DFT results

r²SCAN+rVV10//rev-vdW-DF2 gives CHNH* → HCN* + H* on the N-terminated ε-TaN(101̄1) surface (remark: not checked against measurements) a reaction energy (each species adsorbed separately) of -0.49 eV.